Calculated properties

With HSE06 ΔSCF on r²SCAN geometries, we obtain for an O atom (neighbours Zn at 1.93 Å (which has 4 O), In at 2.08 Å (4 O), In at 2.10 Å (5 O); 2.38 Å from the defect) at an O vacancy holding two H (charge 0; as two H on metals; the missing O was bonded to 2 In and 1 Ga; nearest metals Ga at 1.8 Å, In at 2.1 Å, In at 2.5 Å, Ga at 3.0 Å and Zn at 3.0 Å) in amorphous In-Ga-Zn oxide (In:Ga:Zn = 2:3:1) (remark: not checked against measurements; a learned potential made the glass) a ΔBE(O 1s) relative to the O mean in the defect-free film of 0.00 eV.

With PBEsol ΔSCF on HSE06 geometries, we obtain for an O atom (bonded to 1 Ga at 1.86 Å, 1 Hf at 2.08 Å and 1 In at 2.12 Å; 2.1 Å from the defect's centre; 1.8 Å into the amorphous InGa3Zn2O8 from the interface) at a Ga vacancy with added 3 H (charge +3; spin moment 1 μB; 2.4 Å into the amorphous InGa3Zn2O8 from the interface) in a stack of bilayer of a-HfO2 on top of a-InGa3Zn2O8 (remark: atoms' shifts narrowly missed their lab check; one small model of the interface; the mean of any spin-split line; includes a wider rearrangement of the stack; an unsure alignment; atoms move off their sites) an O 1s core-level shift with respect to the mean binding energy in the interior of a-InGa3Zn2O8 without the defect of 0.64 eV.

Calculations on an O atom (bonded to 1 Si at 1.60 Å and 1 Hf at 2.00 Å with an angle of 101°; 2.3 Å from the defect's centre; 1.4 Å into the amorphous SiO2 from the interface) at interstitial H (charge -1; 2.5 Å into the amorphous SiO2 from the interface) in a stack of bilayer of a-Hf0.5Zr0.5O2 on top of a-SiO2 with HSE06 ΔSCF (remark: atoms' shifts narrowly missed their lab check; one small model of the interface; includes this model's interface dipole) yield an O 1s core-level shift with respect to the mean binding energy in the interior of a-Hf0.5Zr0.5O2 without the defect of -0.15 eV.

Calculations on Ge on Y's site next to Si on Y's site in cubic Y2O3 [Ia-3] (charge +2, on the Y site with 6 O at 2.25 to 2.33 Å, atom: O with 1 Ge at 1.78 Å and 2 Y at 2.36 to 2.39 Å, 1.8 Å from the defect) with PBEsol ΔSCF on r²SCAN geometries (remark: such values missed their lab check) yield a ΔBE(O 1s) vs. defect-free bulk of 1.01 eV.

Calculations on an O atom (in a molecule with no bond to the surface; bonded to H and S; donating an H bond to O) of intact adsorbed MeSO3H on amorphous HfO2 surface at a coverage of 6.7 OH per nm² (at a coverage of 0.84/nm²) with PBEsol ΔSCF on r²SCAN+rVV10 geometries (remark: not checked against measurements; one small patch, and a learned potential made the glass; at best metastable, as a reacted form is lower) yield a core-level O 1s binding-energy shift (relative to O bonded to H and S in gaseous MeSO3H) of -2.66 eV.

With PBEsol ΔSCF on HSE06 geometries, we obtain for an O atom (bonded to 3 Al at 1.72 to 1.88 Å; 3.5 Å from the defect's centre; 2.8 Å into the amorphous Al2O3 from the interface) at a Ga dangling bond (backed by two As and one O) with added F (charge 0; at the interface) in a stack of Al2O3 on cation-terminated In0.5Ga0.5As(001) (remark: atoms' shifts narrowly missed their lab check; one small model of the interface; the alloy is an ordered stand-in) an O 1s CLS vs. the same atom with the defect absent of -0.24 eV, a contribution of initial-state effects to the oxygen 1s XPS shift compared with the same atom without the defect of -0.38 eV and a final-state component of the O 1s CLS vs. the same atom in the defect-free cell of 0.14 eV.

Calculations on an O atom (bonded to C and Ru, and to 2 Mo of the surface) of intact adsorbed Ru(acac)3 on pristine Mo(110) (at a coverage of 0.65/nm²) with PBEsol ΔSCF on r²SCAN+rVV10 geometries (remark: not checked against measurements; partly dissociated, with a bond stretched by over 18%; at best metastable, as a reacted form is lower) yield a shift in O 1s core ionisation energy (binding energy plus adsorbate-free surface work function) relative to oxygen attached to 2 H in H2O gas of -3.20 eV.

With HSE06 ΔSCF, we obtain for an O atom (bonded to 2 Ga at 1.78 to 1.95 Å and 1 Al at 1.94 Å; 3.9 Å from the defect's centre; 0.8 Å into the amorphous InGaZnO4 from the interface) at an O vacancy with added 2 H (charge +2; 1.7 Å into the amorphous InGaZnO4 from the interface) in a stack of bilayer of a-Al2O3 on top of a-InGaZnO4 (remark: atoms' shifts narrowly missed their lab check; one small model of the interface) an O 1s CLS vs. the same atom with the defect absent of 1.01 eV.

Calculations on an O atom (bonded to 2 Si at 1.61 to 1.65 Å with an angle of 143°; 4.2 Å from the defect's centre; 0.6 Å into the amorphous SiO2 from the Si0.75Ge0.25/SiO2 interface at the channel's upper face) at a Si vacancy with added H (charge -1; 2.6 Å into the Si0.75Ge0.25 from the Si0.75Ge0.25/SiO2 interface at the channel's upper face) in a stack of HfO2/SiO2 gate stack on Si0.75Ge0.25(001) biaxially strained to Si with r²SCAN ΔSCF on HSE06 geometries (remark: atoms' shifts narrowly missed their lab check; one small model of the interface; the alloy is an ordered stand-in) yield a ΔBE of O 1s (reference: mean line inside the a-SiO2 on top of the channel, defect absent) of -0.88 eV.

With r²SCAN ΔSCF, we obtain for the O atom (of those within 4 Å) whose 1s level changes most at an O vacancy holding two H (charge 0) in amorphous gallium zinc oxide with an atomic Ga:Zn ratio of 2:1 (remark: not checked against measurements; a learned potential made the glass) an avg. ΔBE(O 1s) (8 sites, vs. mean O BE of the defect-free film) of 0.08 eV, an Eb(O 1s, lowest of 8 sites) − Eb(O 1s, defect-free film mean) of -0.41 eV, a ΔBE(O 1s) relative to the O mean in the defect-free film (max of 8 sites) of 0.48 eV and a 1σ spread of the O 1s core-level binding-energy shift over 8 sites of 0.32 eV.

Calculations on an O atom (bonded to 4 Hf at 2.10 to 2.38 Å; 2.7 Å from the defect's centre; 4.2 Å into the amorphous HfO2 from the SiO2/HfO2 interface nearest the channel's lower face) at an O vacancy (charge 0; 4.8 Å into the amorphous HfO2 from the SiO2/HfO2 interface nearest the channel's upper face) in a stack of HfO2 on SiO2/Si(110) with PBEsol ΔSCF on HSE06 geometries (remark: atoms' shifts narrowly missed their lab check; one small model of the interface; includes this model's interface dipole; not converged with the cell's size) yield a ΔBE of O 1s (reference: mean line inside the a-SiO2 on top of the channel, defect absent) of -1.33 eV and a ΔEIS(O 1s) relative to the mean line in defect-free amorphous SiO2 on the channel's upper face of 0.03 eV.

With HSE06 ΔSCF on r²SCAN geometries, we obtain for an O atom (neighbours In at 2.14 Å (which has 5 O), In at 2.17 Å (6 O), In at 2.19 Å (5 O), In at 2.25 Å (5 O); 2.91 Å from the defect) at an O vacancy (charge +2; the missing O was bonded to 2 In and 2 Zn; nearest metals Zn at 2.0 Å, In at 2.2 Å, Zn at 2.3 Å, In at 2.4 Å and In at 3.6 Å) in amorphous In-Zn oxide (In:Zn = 2:1) (remark: not checked against measurements; a learned potential made the glass; includes a lasting rearrangement of the glass; without the cell's charged background, about 0.2 eV higher per unit of positive charge) a ΔBE(O 1s) relative to the O mean in the defect-free film of 0.73 eV.

Calculations on an O atom (in C4H10GaO3; bonded to O and Ga; accepting an H bond from O) of the adsorbed product of the step O-GaEt2* + O3 → O-GaEt(OOOEt)* (earlier: GaEt3 binds at O-H and loses Et as C2H6) on (101)-oriented α-cristobalite SiO2 with a single-silanol surface concentration of 4.9 × 10¹⁴ cm⁻² (at a coverage of 0.61/nm²) with r²SCAN ΔSCF on r²SCAN+rVV10 geometries (remark: not checked against measurements; the product may have lower forms) yield a BE(O 1s) − BE(O 1s, O bonded to O in O3 gas) of -4.09 eV, an initial-state term of ΔEB(O 1s) relative to O bonded to O in gaseous O3 of -2.00 eV and an O 1s binding-energy shift due to final-state effects (relative to O bonded to O in O3 gas) of -2.09 eV.

With LAK ΔSCF on r²SCAN geometries, we obtain for an O atom (neighbours Ga at 1.89 Å (which has 4 O), Zn at 2.03 Å (4 O), In at 2.23 Å (5 O), In at 2.39 Å (6 O)) in non-crystalline In–Ga–Zn oxide with [In]:[Ga]:[Zn] = 3:1:1 (pristine structure from quench run 5) (remark: not checked against measurements; a learned potential made the glass) a ΔBE(O 1s) relative to the O mean in the defect-free film of 0.10 eV.

With HSE06 ΔSCF on r²SCAN geometries, we obtain for an O atom (of a hydroxyl; neighbours Zn at 1.97 Å (which has 4 O), Zn at 2.09 Å (4 O), Zn at 2.22 Å (5 O); H at 0.993 Å; 0.99 Å from the defect) at interstitial H (charge +1; as a hydroxyl; nearest metals Zn at 2.3 Å, Zn at 2.4 Å, Zn at 2.5 Å, Zn at 2.5 Å and Zn at 2.8 Å) in amorphous indium zinc oxide with an atomic In:Zn ratio of 1:5 (remark: a learned potential made the glass; without the cell's charged background, about 0.2 eV higher per unit of positive charge) a ΔBE(O 1s) relative to the O mean in the defect-free film of 1.49 eV.

Calculations on an O atom (bonded to 3 Al at 1.75 to 1.86 Å; 2.6 Å from the defect's centre; 4.9 Å into the amorphous Al2O3 from the interface) at an O vacancy with added H (charge +3; 4.7 Å into the amorphous Al2O3 from the interface) in a stack of bilayer of a-Al2O3 on top of a-In3GaZn2O8 with r²SCAN ΔSCF on HSE06 geometries (remark: atoms' shifts narrowly missed their lab check; one small model of the interface; includes a wider rearrangement of the stack; atoms move off their sites; the passivant doesn't stay bonded at the defect) yield an O 1s CLS vs. the same atom with the defect absent of 2.13 eV.

With r²SCAN ΔSCF, we obtain for an O atom (neighbours Ga at 1.86 Å (which has 4 O), Ga at 1.92 Å (5 O), In at 2.03 Å (5 O); 2.39 Å from the defect) at interstitial H (charge -1; as H on metal; nearest metals Ga at 1.6 Å, Ga at 2.1 Å, In at 2.9 Å, Ga at 3.0 Å and Ga at 3.0 Å) in amorphous indium gallium oxide with an atomic In:Ga ratio of 1:5 (remark: not checked against measurements; a learned potential made the glass; usually not the lowest form at this charge; without the cell's charged background, about 0.2 eV higher per unit of positive charge) a ΔBE(O 1s) relative to the O mean in the defect-free film of -0.46 eV.

With HSE06 ΔSCF, we obtain for an O atom (bonded to 1 H at 0.98 Å, 1 Si at 1.66 Å and 1 Hf at 2.35 Å; bonded to the added H; 0.7 Å into the amorphous SiO2 from the interface) at interstitial H (charge +1; 0.9 Å into the amorphous SiO2 from the interface) in a stack of bilayer of a-HfO2 on top of a-SiO2 (remark: atoms' shifts narrowly missed their lab check; one small model of the interface) an O 1s CLS vs. the same atom with the defect absent of 3.01 eV.

Calculations on an O atom (neighbours Ga at 1.81 Å (which has 4 O), Zn at 1.87 Å (4 O), Zn at 1.91 Å (4 O); 3.98 Å from the defect) at an O vacancy holding one H (charge +1; as H on metal; the missing O was bonded to 4 Zn; nearest metals Zn at 1.6 Å, Zn at 2.0 Å, Zn at 2.1 Å, Zn at 2.9 Å and Zn at 3.5 Å) in amorphous gallium zinc oxide with an atomic Ga:Zn ratio of 1:5 with r²SCAN ΔSCF (remark: not checked against measurements; a learned potential made the glass; without the cell's charged background, about 0.2 eV higher per unit of positive charge) yield a ΔBE(O 1s) relative to the O mean in the defect-free film of -0.06 eV.

Calculations on an O atom (in CH3O; bonded to C, and to Ta of the surface) of reacted SiMe3(OMe) (split into C3H9Si (on N) and CH3O (on Ta)) on uncovered, distorted (100) face of TaN in its cubic phase (at a coverage of 0.65/nm²) with r²SCAN ΔSCF on r²SCAN+rVV10 geometries (remark: not checked against measurements; the thin slab distorts; the surface is metastable, as it has a lower form; the slab is probably too thin, so it may be 0.4 eV off; other products may be lower) yield a core-level O 1s binding-energy shift (relative to O bonded to C and Si in gaseous SiMe3(OMe), after adding the adsorbate-free surface's work function) of -2.72 eV, an initial-state part of the O 1s shift (relative to O bonded to C and Si in gaseous SiMe3(OMe), after adding the adsorbate-free surface's work function) of 0.11 eV and a final-state (screening) part of the O 1s shift (relative to O bonded to C and Si in gaseous SiMe3(OMe), after adding the adsorbate-free surface's work function) of -2.83 eV.

With r²SCAN ΔSCF on HSE06 geometries, we obtain for an O atom (bonded to 2 Si at 1.62 to 1.68 Å with an angle of 161°; 3.4 Å from the defect's centre; 1.8 Å into the amorphous SiO2 from the interface) at a Ge dangling bond (backed by two Ge and one Si) (charge -1; 0.1 Å into the Si0.25Ge0.75 from the interface) in a stack of SiO2 on strain-relaxed Si0.25Ge0.75(001) (remark: atoms' shifts narrowly missed their lab check; one small model of the interface; the alloy is an ordered stand-in) an O 1s core-level shift with respect to the mean binding energy in the interior of a-SiO2 without the defect of -1.19 eV.

With LAK ΔSCF on r²SCAN geometries, we obtain for an O atom (neighbours Ga at 1.86 Å (which has 4 O), Zn at 1.96 Å (4 O), In at 2.07 Å (5 O)) in non-crystalline In–Ga–Zn oxide with [In]:[Ga]:[Zn] = 4:1:1 (pristine structure from quench run 7) (remark: not checked against measurements; a learned potential made the glass) a ΔBE(O 1s) relative to the O mean in the defect-free film of 0.37 eV.

With HSE06 ΔSCF, we obtain for an O atom (bonded to 1 Si at 1.61 Å and 1 Zr at 2.05 Å with an angle of 95°; 2.1 Å from the defect's centre; 2.4 Å into the amorphous SiO2 from the SiO2/ZrO2 interface nearest the channel's upper face) at interstitial H (charge -1; 2.8 Å into the amorphous SiO2 from the Si/SiO2 interface at the channel's upper face) in a stack of ZrO2/SiO2 on Si(001) (remark: atoms' shifts narrowly missed their lab check; one small model of the interface; atoms move off their sites) an O 1s CLS vs. the same atom with the defect absent of -2.25 eV.

Calculations on an O atom (in C2H3O2; bonded to C, and to Zn of the surface) of reacted acetic acid (split into C2H3O2 (on Zn) and H (on O)) on hydroxylated wurtzite ZnO(10-10) slab with surface densities of 3.0 terminal OH, 3.0 bridging OH and 3.0 H2O per nm² (at a coverage of 0.75/nm²) with r²SCAN ΔSCF on r²SCAN+rVV10 geometries (remark: not checked against measurements; other products may be lower) yield an O 1s core-electron binding energy shift (ΔCEBE) relative to O bound to C in an isolated AcOH molecule of -1.87 eV, an initial-state term of ΔEB(O 1s) relative to O attached to C in AcOH gas of 0.02 eV and a screening contribution to the O 1s binding energy shift with respect to O bound to C in gaseous AcOH of -1.89 eV.

With LAK ΔSCF on r²SCAN geometries, we obtain for an O atom (neighbours Zn at 2.02 Å (which has 4 O), In at 2.05 Å (5 O), In at 2.12 Å (6 O)) in non-crystalline In–Ga–Zn oxide with [In]:[Ga]:[Zn] = 10:1:1 (pristine structure from quench run 6) (remark: not checked against measurements; a learned potential made the glass) a ΔBE(O 1s) relative to the O mean in the defect-free film of -0.06 eV.

Calculations on an O atom (neighbours Zn at 2.06 Å (which has 4 O), Zn at 2.08 Å (4 O), In at 2.13 Å (4 O), In at 2.17 Å (5 O); 2.64 Å from the defect) at an O vacancy holding one H (charge +1; as H on metal; the missing O was bonded to 1 In and 3 Zn; nearest metals Zn at 1.7 Å, Zn at 2.2 Å, In at 2.2 Å, Zn at 2.5 Å and Zn at 3.2 Å) in amorphous indium zinc oxide with an atomic In:Zn ratio of 1:3 with LAK ΔSCF on r²SCAN geometries (remark: not checked against measurements; a learned potential made the glass; without the cell's charged background, about 0.2 eV higher per unit of positive charge) yield a ΔBE(O 1s) relative to the O mean in the defect-free film of 0.55 eV.

With HSE06 ΔSCF, we obtain for an O atom (bonded to 2 Si at 1.60 to 1.66 Å with an angle of 138°; 1.6 Å from the defect's centre; 0.8 Å into the Si from the interface) at a Si dangling bond (backed by two Si and one O) (charge +1; 1.7 Å into the Si from the interface) in a stack of Si(001) with an overlayer of SiO2 (remark: atoms' shifts narrowly missed their lab check; one small model of the interface) an O 1s CLS vs. the same atom with the defect absent of 0.91 eV.

With r²SCAN ΔSCF, we obtain for an O atom (bonded to 3 Zr at 2.10 to 2.26 Å and 1 Y at 2.25 Å; bonded to the added Y; 4.5 Å into the monoclinic ZrO2(010) from the electrode's outer plane) at Y on Zr's site (2.9 Å into the monoclinic ZrO2(010) from the electrode's outer plane) in a stack of monoclinic ZrO2(010) sandwiched between TiN(001) electrodes with an excess of 5.5 O atoms/nm² (remark: atoms' shifts narrowly missed their lab check; one small model of the interface; the shift's zero is unsure by a few tenths of an eV) an O 1s CLS vs. the average BE 3–5.5 Å from the metal in defect-free m-ZrO2(010) of 0.20 eV.

With RPBE ΔSCF on r²SCAN+rVV10 geometries, we obtain for an O atom (bonded to 3 Ir of the surface; one of 2 alike) of the adsorbed product of the step O2 → O* + O* (O2 dissociates at its O-O bond) on pristine Ir(111) (at a coverage of 0.98/nm²) (remark: not checked against measurements; the product may have lower forms) a shift in O 1s core ionisation energy (binding energy plus adsorbate-free surface work function) relative to oxygen attached to 2 H in H2O gas of -4.31 eV.

With LAK ΔSCF on r²SCAN geometries, we obtain for an O atom (neighbours Ga at 1.83 Å (which has 4 O), Ga at 1.97 Å (5 O), In at 2.16 Å (5 O); 3.82 Å from the defect) at an O vacancy (charge 0; the missing O was bonded to 1 Ga and 2 Zn; nearest metals Zn at 1.5 Å, Ga at 1.7 Å, Zn at 1.9 Å, Ga at 3.2 Å and In at 3.6 Å) in non-crystalline In–Ga–Zn oxide with [In]:[Ga]:[Zn] = 1:4:1 (remark: not checked against measurements; a learned potential made the glass; includes a lasting rearrangement of the glass) a ΔBE(O 1s) relative to the O mean in the defect-free film of -0.22 eV.

With HSE06 ΔSCF on r²SCAN geometries, we obtain for an O atom (neighbours In at 2.13 Å (which has 5 O), In at 2.16 Å (5 O), In at 2.28 Å (6 O), In at 2.38 Å (5 O); 2.61 Å from the defect) at interstitial H (charge -1; as H on metal; nearest metals In at 1.9 Å, In at 1.9 Å, In at 2.3 Å, In at 3.0 Å and Zn at 3.6 Å) in amorphous indium zinc oxide with an atomic In:Zn ratio of 5:1 (remark: not checked against measurements; a learned potential made the glass; usually not the lowest form at this charge; without the cell's charged background, about 0.2 eV higher per unit of positive charge) a ΔBE(O 1s) relative to the O mean in the defect-free film of -0.44 eV.

Calculations on an O atom (bonded to 2 Si at 1.64 to 1.66 Å with an angle of 131°; 5.0 Å from the defect's centre; 1.5 Å into the amorphous SiO2 from the interface) at interstitial H (charge +1; 0.3 Å into the β-Ga2O3 from the interface) in a stack of a-SiO2/β-Ga2O3(-201) with PBEsol ΔSCF on HSE06 geometries (remark: atoms' shifts narrowly missed their lab check; one small model of the interface; a lower structure may be missing; includes this model's interface dipole) yield an O 1s binding-energy shift (ΔEB) with respect to the average line in the β-Ga2O3 without the defect of 1.80 eV, an initial-state part of the O 1s shift (relative to the mean line inside the β-Ga2O3 without the defect) of 0.64 eV and a final-state (screening) part of the O 1s shift (relative to the mean line inside the β-Ga2O3 without the defect) of 1.16 eV.